DFT (PBEsol) run on K2 Pb1 S1 Se1 (010) (P2_1/m, no. 11), 10.8 Å slab finished: electron affinity χ = 2.49 eV